InGaZnO4 (IGZO) [P2/m, monoclinic], point defect Ga_i, cation-ordered structure, lowest-energy configuration for each charge state | DD-r2SCAN (remark: the same atoms are lower as another defect; not checked against measurements) | trap level Et − Ev (3+/+): 3.48 eV | linear pressure coefficient of ε(+3/+1) − E_VBM: 7 meV/GPa | pressure coefficient of EC − ε(+3/+1): 16 meV/GPa
gas-phase reaction W(NtBu)2(OtBu)2 → W(NtBu)2(OH)(OtBu) + Me2C=CH2 | ωB97M-V | imaginary frequency of the transition state (absolute value): 915 1/cm | dTS(C-H), breaking bond: 1.197 angstrom | dTS(O-C), breaking bond: 2.529 angstrom | interatomic distance between oxygen and hydrogen in the transition state, for the bond that forms: 1.569 angstrom
O3 adsorbed on amorphous HfO2 with 6.7 OH per nm², coverage 0.84 per nm², intact | r2SCAN+rVV10 (remark: the gap nearly closes, so it's sensitive to the cell and method; one small patch, and a learned potential made the glass) | surface preparation energy (distortion to the adsorption geometry): 0.67 eV | deformation energy of the adsorbate: 0.22 eV | E_int between the deformed adsorbate and surface: -1.80 eV | nonlocal correlation contribution to the adsorption energy (dispersion): -0.22 eV | adsorption ΔZPE: 0.04 eV | highest harmonic wavenumber of the adsorbate: 1103 1/cm
tmeda adsorbed on Al/Co-terminated CoAl(110), tmeda: tetramethylethylenediamine | detailed balance with unit sticking on rev-vdW-DF2 (remark: this method missed its lab check on binding energies) | common logarithm of the desorption rate coefficient k_des in s⁻¹ at 200 °C: 5.2 | common logarithm of the desorption rate coefficient k_des in s⁻¹ at 300 °C: 7.5 | common logarithm of the desorption rate coefficient k_des in s⁻¹ at 400 °C: 9.1
gaseous Cl2O, name: dichlorine monoxide | B2GP-PLYP-D3(BJ)//ωB97X-D3(BJ) | IE_ad: 10.76 eV
dissociation of cyclo[C(CH2CH3)CH2CH2CH2CH]* into cyclo[C(CH2CH3)CH2CH2CHCH]* and H* on the Ni-terminated (100) slab of δ-Ni2Si (b < a < c) | r2SCAN+rVV10//rev-vdW-DF2 (remark: not checked against measurements) | reaction energy E_rxn, non-interacting separate adsorbates: 0.37 eV
otherwise hydrogen-terminated Si(001) 2x1 surface with rebonded SB-type steps, reaction Al(CH3)3(g) → Al(CH3)2* + CH3* (dissociative adsorption) at two neighbouring rebonded atoms at a step's foot (bare Si and bare Si), surface supercell of 4.73 nm² | RPBE//r2SCAN+rVV10 (remark: not checked against measurements) | pre-reaction adsorption energy, negative when bound: -0.22 eV | overall reaction energy, from the separated reactants to the product: -2.06 eV
aqueous equilibrium [ZrF6]²⁻ + F⁻ ⇌ [ZrF7]³⁻ | ωB97M-V/SMD//B3LYP-D4 with 12 explicit outer waters (remark: this method missed its lab check; the method's mean absolute error on like measurements is 1.8 log units) | log₁₀ K_bind (25 °C): -4.3 | standard reaction free energy ΔG° at 25 °C: 24.4 kJ/mol